Formula	Symmetry	Case	Theory	Remark	True stress in tension at 20% strain [GPa]	True stress in tension at 22.5% strain [GPa]	True stress in tension at 25% strain [GPa]	True stress in tension at 27.5% strain [GPa]	True stress in tension at 30% strain [GPa]	True stress in tension at 32.5% strain [GPa]
TaN	P-62m	ε-phase structure, in tension along [0001], other stresses relaxed	r²SCAN	past the first instability in r2SCAN	67.1	70.9	74.1	76.7	78.6	79.5